Computed values

amorphous In-Zn oxide (In:Zn = 2:1), In atom (bonded to 4 O and 1 H; to 5 O without the defect; 2.08 Å from the defect) at an O vacancy holding two H (charge +2; as one H on metal and a hydroxyl; the missing O was bonded to 3 In and 1 Zn; nearest metals In at 2.1 Å, In at 2.1 Å, In at 2.6 Å, Zn at 2.9 Å and In at 3.2 Å) | DFT-r2SCAN (remark: such values missed their lab check, which had only other elements; a learned potential made the glass) | ¹¹⁵In quadrupolar coupling constant C_Q -159 MHz | quadrupolar asymmetry parameter ηQ 0.74
gas-phase ion-pair formation e⁻ + BCl2(NEt2) → BCl2⁻ + NEt2⁺ (rearranged) + e⁻ | CCSD(T)//ωB97X-D3(BJ) (remark: not checked against measurements) | thermochemical reaction threshold ΔE(0 K) 9.10 eV
β-Si3N4(0001) slab capped with 6.0 NH2/nm² and 6.0 NH/nm², etch step (*N)2(*NH)Si(OCH3) + HF(g) → (*N)2SiF(OCH3)···*NH2 (HF adding across the Si-N back bond (to *NH)), 1.50 nm² surface cell | transition-state theory on RPBE//r2SCAN+rVV10 (remark: r2SCAN+rVV10 missed its lab check on barriers) | log10 k (k in s⁻¹, reaction from the adsorbed state, 25 °C) -16.9 | log10 k (k in s⁻¹, reaction from the adsorbed state, 250 °C) -4.3 | log10 k (k in s⁻¹, reaction from the adsorbed state, 600 °C) 2.4
the reaction H2* + Cl* → HCl* + H* on Al-terminated Ni2Al3(10-11) | RPBE//rev-vdW-DF2 | activation energy Ea (reference: reactants adsorbed separately) 1.42 eV
Ru_3 on NH-terminated TiN(111), NH filling every site of the next N layer | r2SCAN+rVV10 (remark: an idealized termination; this method missed its lab check; reactions weren't searched for, so a lower one may exist) | ΔE (surface-bond-breaking vs lowest-energy intact configuration) -4.08 eV
Si–H bond cleavage in SiH(SiH3)2-H (Si cluster model) by H2O in aqueous solution, model with 6 extra explicit waters, reacting associatively in pure water | r2SCAN-D4/SMD//B3LYP-D4 (remark: this method missed its lab check) | Gibbs free energy of association of the separated reactants into the reactant complex at 25 °C 26.0 kJ mol⁻¹ | Gibbs energy of the addition intermediate at 25 °C measured from the isolated reactants 93.6 kJ mol⁻¹ | ΔG(TS2) vs. separated reactants (Si-H breaks, 2 H transfers, 25 °C) 94.5 kJ mol⁻¹ | ΔG(separated reactants → product complex) at 25 °C -27.9 kJ mol⁻¹
interstitial O near the interface of amorphous HfO2 on monolayer MoS2, 0.1 Å into the monolayer MoS2 from interface 2, bonded to 3 Hf at charge +2, bonded to 3 Hf at charge -2 | HSE06+D3(BJ) (remark: one site in one model; shallow levels aren't counted; includes a wider rearrangement of the stack; the defect moves or rebonds away from this site; a charge that is stable in HSE06 wasn't tried in r2SCAN; its depth differs with its charge) | equilibrium charge state at EF = E_VBM of monolayer MoS2 2 e | stable charge state with the Fermi level at the conduction band minimum of monolayer MoS2 -2 e
C2H2_ad → 2 CH_ad on Co/Si-terminated CoSi2(110) | RPBE//rev-vdW-DF2 | Ea from the adsorbed reactant 1.84 eV | transition-state energy referenced to the vapor-phase reactant -0.17 eV